## BiHgSbS4 (Cm)
r2SCAN results
ε∞: 8.91

## PdCaC3 (No. 191)
r2SCAN results
formation enthalpy: -0.26 eV/atom

## Rb2P3 (No. 69)
r2SCAN results
density: 2.72 g/cm³
decomposition energy (negative if stable): -50 meV/atom
cohesive energy: 2.90 eV/atom

## FeLuB4 (No. 65)
PBEsol, Reuss's bound at 300 K results
BR (300 K, PBEsol): 227.6 GPa

## BeF2 (No. 217)
r²SCAN+rVV10 results
formation enthalpy: -3.49 eV/atom
expt.: BeF2 (quartz type, P3121): formation enthalpy -1026.8 kJ/mol, or -3.5474 eV/atom (298 K)

## Mo2FeB2 (P4/mbm)
r2SCAN results
bulk elastic modulus: 288 GPa

## BeH2 (No. 152), temperature: 300
Boltzmann equation in PET-MAD, on a structure that the potential relaxed and DFT didn't results
orientationally averaged κph at room temperature from the BTE with MLIP force constants: 8.61 W/mK
lattice thermal conductivity along the most conductive direction at room temperature from the Boltzmann transport equation with a machine-learned potential: 12.42 W/mK
LTC in the most thermally resistive direction at room temperature from the phonon Boltzmann equation with MLIP force constants: 6.70 W/mK
ratio of maximum to minimum directional lattice thermal conductivity at room temperature from the Boltzmann transport equation with a machine learning interatomic potential: 1.85
mean phonon thermal conductivity κph at room temperature for isotopically pure material (Boltzmann transport, machine-learned force field): 8.61 W/mK
phonon ⟨Γ/ω⟩ at room temperature (MLIP, BTE): 4.9 %

## PdK2Te (No. 63)
HSE06 results
theoretical VBM–CBM gap: 1.48 eV

## WLiN2 (No. 194)
vdW-DF3-opt2 results
volume per atom: 9.6 Å3/atom

## AuLi3Te2 (No. 167)
r²SCAN+rVV10 results
total (electronic + ionic) dielectric constant: 12.2

## Zn11RbP3I14 (No. 8), temperature: 300
Boltzmann equation in PET-MAD, on a structure that the potential relaxed and DFT didn't results
orientationally averaged κph at room temperature from the BTE with MLIP force constants: 0.31 W/mK
lattice thermal conductivity along the most conductive direction at room temperature from the Boltzmann transport equation with a machine-learned potential: 0.33 W/mK
LTC in the most thermally resistive direction at room temperature from the phonon Boltzmann equation with MLIP force constants: 0.29 W/mK
ratio of maximum to minimum directional lattice thermal conductivity at room temperature from the Boltzmann transport equation with a machine learning interatomic potential: 1.14
mean phonon thermal conductivity κph at room temperature for isotopically pure material (Boltzmann transport, machine-learned force field): 0.31 W/mK
phonon ⟨Γ/ω⟩ at room temperature (MLIP, BTE): 5.7 %

## LiN (No. 71)
PBEsol results
maximum-to-minimum directional resistivity ratio: 5.51
phonon-limited resistivity along the most conductive direction at room temperature: 10.05 μΩ-cm
300 K nanowire resistivity for a square cross section 8 nm on a side: 15.0 μΩ-cm
τ_Drude(300 K): 15.6 fs
plasma frequency (PBEsol): 3.81 eV
phonon contribution to the electrical resistivity at 77 K (Ziman formula): 1.43 μΩ-cm

## MoP4 (No. 15)
r2SCAN results
formation enthalpy: -0.40 eV/atom

## I2O5 (No. 14)
r²SCAN+rVV10 results
density: 5.30 g/cm³
decomposition energy (negative if stable): -59 meV/atom
cohesive energy: 2.74 eV/atom
expt.: density 4.98 g/cm³ (298 K)

## Hg4Sr (No. 74)
r2SCAN results
solar absorptance of a flat surface: 30 %
plasmonic quality factor −ε1/ε2 at 350 nm: 0.95
reflectance at 350 nm: 61 %
daylight transmittance at a film thickness of 10 nm: 33 %
absolute reflectance anisotropy between polarizations at 350 nm: 12 points

## Tl2NiMnO6 (R-3)
r²SCAN+U results
conduction-band effective mass: 0.35 mₑ

## SnBrF (No. 129)
HSE06+D3 results
formation enthalpy: -1.54 eV/atom

## GaNi2Si3 (No. 115)
phonons alone in PBEsol, at 300 K results
electron mean free path λ (300 K): 21.5 nm

## PbHgTaSb (No. 129)
r2SCAN results
density: 11.87 g/cm³
decomposition energy (negative if stable): 124 meV/atom
cohesive energy: 3.42 eV/atom
density of states at the Fermi level: 0.62 per eV per atom

## AlReSi (No. 44)
r²SCAN+rVV10 results
volume per atom: 13.4 Å3/atom

## Pd4SiP (P4/mmm), wavelength: 532, thickness: 10
PBEsol results
lowest of the three principal plasma energies: 5.47 eV
reflectance at 532 nm: 50 %
plasmonic quality factor −ε1/ε2 at 532 nm: 0.39
perceptual lightness L*: 77
a* (redness/greenness): 0.00
b* component in CIE L*a*b* color space: 17

## CrBaTe2 (No. 63)
r²SCAN+rVV10 results
largest principal effective mass of holes: 0.94 mₑ
vertical energy spacing from the valence band edge to the next band below: 0.14 eV
closest approach in energy of the next band to the lowest conduction band in the vicinity of the CBM: 0.32 eV
minimum energy spacing between the highest and second-highest valence bands near the band edge: 0.00 eV

## Sc3Ag2RbTe6 (No. 12)
r²SCAN+rVV10 results
net magnetization: 0.00 μB/atom

## B2 IrSc (No. 221)
phonons alone in r²SCAN, at 300 K results
electronic mean free path ℓ at room temperature calculated with r²SCAN: 110.2 nm

## delafossite CuGaO2 (R-3m)
r2SCAN results
largest principal effective mass of holes: 4.29 mₑ
vertical energy spacing from the valence band edge to the next band below: 0.98 eV
minimum vertical separation between the two lowest conduction bands near the CBM: 4.00 eV
minimum energy spacing between the highest and second-highest valence bands near the band edge: 0.71 eV

## BaMgMo2O8 (P-3m1)
r2SCAN results
remark: without LO-TO splitting
highest-frequency Γ mode without LO–TO splitting: 967 cm-1

## VNi2P2 (R-3m)
r2SCAN results
density: 6.28 g/cm³
decomposition energy (negative if stable): 250 meV/atom
cohesive energy: 4.60 eV/atom
density of states at the Fermi level: 0.47 per eV per atom

## Ru3ZrC (No. 221)
r2SCAN results
electrical resistivity due to phonon scattering at room temperature in the direction of highest conductivity, calculated with r²SCAN: 11.53 μΩ-cm
r2SCAN electrical resistivity anisotropy ratio (max/min): 1
phonon-limited resistivity at 77 K from the Ziman formula (r2SCAN): 1.35 μΩ-cm
phonon-limited (1/ρ)(dρ/dT) at room temperature from r2SCAN: 0.38 % per K
Drude relaxation time at room temperature (r2SCAN): 24.2 fs
intraband plasma energy at the r2SCAN level: 4.18 eV

## AlPtGe (No. 216)
r2SCAN results
volume per atom: 17.3 Å3/atom

## Cu3Fe (No. 123)
r2SCAN results
density: 8.67 g/cm³
decomposition energy (negative if stable): 178 meV/atom
cohesive energy: 3.91 eV/atom
density of states at the Fermi level: 0.60 per eV per atom

## Cu4K3Se4 (No. 187)
r²SCAN+rVV10, for the best-conducting or the mean polarisation results
energy ħω_pl of the lowest plasma resonance (highest-conductivity or mean polarisation): 1.58 eV

## BiBaPo2Te (No. 129)
r²SCAN, for the best-conducting or the mean polarisation results
remark: above a zero of ε1 at 3.77 eV that is too damped to count
energy ħω_pl of the lowest plasma resonance (highest-conductivity or mean polarisation): 12.52 eV